Computed values

r2SCAN meta-GGA predicts that Ir2As (space group Fm-3m) has a shear modulus of 89 GPa and a Young's modulus of 239 GPa.
r2SCAN+rVV10 gives Y2S3 (diyttrium trisulfide) (space group Pnma) a shear modulus of 47 GPa and a Young's modulus of 119 GPa.
r2SCAN meta-GGA predicts that BeScP (space group I4_1md) has a shear modulus of 103 GPa and a Young's modulus of 242 GPa.
r2SCAN+rVV10 predicts that TlRbGeTe4 (space group I-4) has a shear modulus of 7.8 GPa and a Young's modulus of 19.5 GPa.
r2SCAN meta-GGA gives BeLiSb (space group P6_3mc) a shear modulus of 50.5 GPa and a Young's modulus of 118 GPa.
r2SCAN meta-GGA predicts that ZrNbNi2 (space group Pmma) has a shear modulus of 41.7 GPa and a Young's modulus of 116 GPa.
r2SCAN+U gives CrAl2CoO6 (space group R3) a shear modulus of 145 GPa and a Young's modulus of 363 GPa.
r2SCAN meta-GGA gives Mo5Re2C5 (space group P-6m2) a shear modulus of 193 GPa and a Young's modulus of 491 GPa.
r2SCAN meta-GGA gives Be2AlB2 (space group R-3m) a shear modulus of 59 GPa and a Young's modulus of 156 GPa.
r2SCAN meta-GGA predicts that W2CrB6 (space group Cmcm) has a shear modulus of 253.3 GPa and a Young's modulus of 595 GPa.
GGA-PBE gives Pt8Gd (space group I4/mmm) a shear modulus of 68 GPa and a Young's modulus of 183 GPa.
GGA-PBE predicts that B2 AuMg (space group Pm-3m) has a shear modulus of 30 GPa and a Young's modulus of 81 GPa.